Simulation summary

Formula  Symmetry  Theory  Remark  Result
Ag3AsCa3PSb  P-6  DFT (PBE)  doubtful: it includes the strain energy of another functional's geometry  energy of mixing from Ca3Ag3P2As and Ca3Ag3Sb2As in the P31m structure 11.82 meV/atom
Cu2IN  C2  PET-OMat-S (machine-learned potential)  -  formation energy 0.3 eV per atom